Computed values

Calculations on orthorhombic NdLuO$_{2}$Se [Pnnm] with r²SCAN yield a shear elastic modulus of 59 GPa and an elastic modulus of 151 GPa.
Calculations on rhombohedral CoRhO$_{3}$ [R3c] with r²SCAN yield a shear elastic modulus of 131 GPa and an elastic modulus of 337 GPa.